Computed values

formula & case & method & remark & valence-band maximum (VBM) of the upper half-slab on the absolute vacuum scale [eV] & E_LUMO − E_vac for the upper half of the slab [eV] \\
\hline
Cl-substituted α-Al₂O₃(11̄02) (initially bare, 6.6 O replaced per nm², 2 Cl per replaced O) & 1.22 nm² supercell & r2SCAN+rVV10 & a rebuilt layer, which a real surface needn't reach & -8.26 & -2.85 \\
GaN(0001), with OH on three in four of the top Ga atoms and H2O on the rest, after adsorbing 7.6 HCl per nm² & 1.05 nm² cell & HSE06//r2SCAN+rVV10 & a rebuilt layer, which a real surface needn't reach; the polar slab has an unscreened field; the starting surface has a lower form & -7.81 & -4.15 \\
amorphous HfO2 with 6.7 OH per nm², after adsorbing 1.7 HCl per nm² & 1.20 nm² cell & HSE06//r2SCAN+rVV10 & a rebuilt layer, which a real surface needn't reach; one patch of a glass that a learned potential made & -7.33 & -1.80 \\
(001) surface of monoclinic WO₃, bare at first, then loaded with 0.9 HBr per nm² & 1.08 nm² supercell & HSE06//r2SCAN+rVV10 & - & -8.11 & -6.66 \\